Simulation summary

According to r2SCAN+rVV10, the interface between Sn(100) and HfC(110) (rock salt type) has an equilibrium interfacial distance d_0 of 2.27 angstrom.
According to r2SCAN+rVV10 with HSE06 band edges, Ama2 Sr2GeSe4(100) on Pnnm PtO2(010) has a band offset VBM(Sr2GeSe4) − VBM(PtO2) of 0.683 eV and a band offset CBM(Sr2GeSe4) − CBM(PtO2) of 1.20 eV.